Calculated properties

## initially bare Mo(100), then modified (added F: 5.1 per nm²), recoil ejection of MoF from the surface, kick along the outward normal to the group MoF as a whole with ligands that it shared with its neighbours, which has 9 Mo-Mo and 1 F-Mo bonds to the surface and whose Mo lies 1.48 Å below the highest atom, 0.79 nm² cell at 0 K, one trajectory after a recoil of 7.331 eV
r2SCAN molecular dynamics results
magnetic moment within the MoF's atomic spheres (at 15.75 fs): 1.75 μB
magnetic moment within the MoF's atomic spheres (at 32.95 fs): 2.98 μB
magnetic moment within the MoF's atomic spheres (at 52.31 fs): 3.45 μB
magnetic moment within the MoF's atomic spheres (at 75.2 fs): 3.76 μB
magnetic moment within the MoF's atomic spheres (at 104.62 fs): 3.77 μB
magnetic moment within the MoF's atomic spheres (at 140.58 fs): 3.92 μB